Calculated properties

We ran GGA-PBEsol on a HgBa$_2$Sb$_2$(100) slab (Cmc2$_1$) (9.7 Å slab) and found that its valence band maximum below the vacuum level is 3.7 eV.